formula & case & functional & remark & binding energy (positive if bound) relative to 3 free H atoms (Fermi level at the CBM of 4H-SiC) [eV] \\
\hline
a C vacancy with added 3 H near the interface of SiO2 on the polar faces of 4H-SiC & 3.8 Å into the 4H-SiC from interface 1, the Si face, (0001), of 4H-SiC against SiO2 & HISS & one site in one model; not checked against measurements & 6.84 \\